First-principles data

HSE06 run on VZrTiTe6 (#8) finished: density of states within about 0.2 eV of the Fermi level = 0.187 states/eV per atom, spin polarisation near the Fermi level = 10.84 %, largest spin moment on one atom = 1.976 μB
HSE06 run on YB6 (Pm-3m), +3% uniaxial strain along [111], other dimensions held finished: density of states within about 0.2 eV of the Fermi level = 0.106 states/eV per atom
r2SCAN run on C54 TiGe2 (#70) finished: density of states within about 0.2 eV of the Fermi level = 0.335 states/eV per atom
HISS run on AuV2 (#12), ε_biax = +1% in the (100) plane finished: density of states within about 0.2 eV of the Fermi level = 0.500 states/eV per atom, energy relative to the unstrained cell = 2.348 meV/atom, mean in-plane stress, positive in tension = 2.722 GPa
vdW-DF-C09 run on MoNb2HfC4 (#12), uniaxial strain ∥ [001]: -0.75% finished: density of states within about 0.2 eV of the Fermi level = 0.420 states/eV per atom, energy relative to the unstrained cell = 0.814 meV/atom, uniaxial stress, positive in tension = -3.223 GPa
HISS run on NiRh2Ru7 (#156), ε_biax = -3% in the (0001) plane finished: density of states within about 0.2 eV of the Fermi level = 0.605 states/eV per atom, energy relative to the unstrained cell = 56.92 meV/atom, mean in-plane stress, positive in tension = -25.58 GPa
OFR2 run on FeRu2LaO6 (#146) (remark: doubtful) finished: density of states within about 0.2 eV of the Fermi level = 0.504 states/eV per atom, spin polarisation near the Fermi level = 82.13 %, largest spin moment on one atom = 3.698 μB
HSE06 run on SnCu2BaGe (#107), (001) plane strained biaxially by +2.4%, remaining dimensions unchanged finished: density of states within about 0.2 eV of the Fermi level = 0.349 states/eV per atom, energy relative to the unstrained cell = 10.84 meV/atom, mean in-plane stress, positive in tension = 3.063 GPa
r²SCAN+SOC run on Zr2S (#194), pressure: 2.5 GPa finished: density of states within about 0.2 eV of the Fermi level = 0.384 states/eV per atom
r²SCAN+SOC run on Ir7Sn (Fm-3m), on the lattice of Pt7Sn finished: density of states within about 0.2 eV of the Fermi level = 0.839 states/eV per atom
PBEsol run on PbTiSe (#129), constrained to the TiGeSe lattice finished: density of states within about 0.2 eV of the Fermi level = 0.435 states/eV per atom
r2SCAN run on Si5C2Ge3 (R3m), +2.25% shear strain between [11-20] and [1-100] finished: density of states within about 0.2 eV of the Fermi level = 0.110 states/eV per atom, energy relative to the unstrained cell = 1.093 meV/atom, shear stress = 1.174 GPa
HSE06 run on CuEu (#194) finished: density of states within about 0.2 eV of the Fermi level = 0.507 states/eV per atom, spin polarisation near the Fermi level = 27.36 %, largest spin moment on one atom = 7.011 μB
HSE06 run on Co4VHf3 (#123), ε_biax = +2% in the (001) plane finished: density of states within about 0.2 eV of the Fermi level = 0.284 states/eV per atom, spin polarisation near the Fermi level = 50.12 %, largest spin moment on one atom = 1.666 μB
r2SCAN run on CeCoGeH (P4/nmm), -2.4% biaxial strain in the (110) plane, other dimensions held (remark: doubtful: the average over energy may be far from the value at the Fermi level itself, and can even change the other way) finished: density of states within about 0.2 eV of the Fermi level = 0.851 states/eV per atom
r2SCAN run on Pt8Mg (#139) finished: density of states within about 0.2 eV of the Fermi level = 0.909 states/eV per atom
BEEF-vdW run on Ti2MoC2 (P-6m2) finished: density of states within about 0.2 eV of the Fermi level = 0.454 states/eV per atom
LDA run on Al5Co4Hf (#123) finished: density of states within about 0.2 eV of the Fermi level = 0.432 states/eV per atom
r2SCAN run on GaSbSeTe2 (C2) finished: density of states within about 0.2 eV of the Fermi level = 0.163 states/eV per atom
r2SCAN run on Ni2LaAsN (#63), [001], [010] shear strain component = +1.5% finished: density of states within about 0.2 eV of the Fermi level = 0.664 states/eV per atom, energy relative to the unstrained cell = 0.758 meV/atom, shear stress = 1.108 GPa
r²SCAN+rVV10 run on Ge3S2Te4 (#156) finished: density of states within about 0.2 eV of the Fermi level = 0.607 states/eV per atom
PBEsol run on SnIn2Cu5 (#139) (remark: doubtful) finished: density of states within about 0.2 eV of the Fermi level = 0.245 states/eV per atom
LAK run on BaMoSbO6 (P312) finished: density of states within about 0.2 eV of the Fermi level = 0.301 states/eV per atom
r2SCAN run on Al3Ni2 (#139), uniaxial strain ∥ [100]: +1.2% finished: density of states within about 0.2 eV of the Fermi level = 0.248 states/eV per atom, energy relative to the unstrained cell = 0.416 meV/atom, uniaxial stress, positive in tension = 0.830 GPa
HSE06 run on Zr3SSe2Te3 (#156) finished: density of states within about 0.2 eV of the Fermi level = 0.128 states/eV per atom
SCAN run on Au6In2SnSb (P-6m2) finished: density of states within about 0.2 eV of the Fermi level = 0.452 states/eV per atom
WC run on Al3CuPtNi (#25) finished: density of states within about 0.2 eV of the Fermi level = 0.431 states/eV per atom
LDA run on TiZnAu (I4mm) finished: density of states within about 0.2 eV of the Fermi level = 1.064 states/eV per atom, mean Fermi velocity = 3.226 10⁵ m/s, largest spin moment on one atom = 0.000 μB
SOGGA run on SnCuNi2 (#38), constrained to the Ni2AgSn lattice finished: density of states within about 0.2 eV of the Fermi level = 0.734 states/eV per atom
SG4 run on ScNi4Zn (F-43m), +1.5% biaxial strain in the (001) plane, other dimensions held finished: density of states within about 0.2 eV of the Fermi level = 0.679 states/eV per atom
PBEsol run on ZnNi2Pd (#123) finished: density of states within about 0.2 eV of the Fermi level = 0.990 states/eV per atom, mean Fermi velocity = 2.867 10⁵ m/s, spin polarisation near the Fermi level = -42.43 %, shear modulus (Hill average) = 66.20 GPa, Young's modulus (Hill average) = 177.9 GPa, elastic constant C11 = 235.3 GPa
HISS run on Ni2PdWGe2 (#99) finished: density of states within about 0.2 eV of the Fermi level = 0.375 states/eV per atom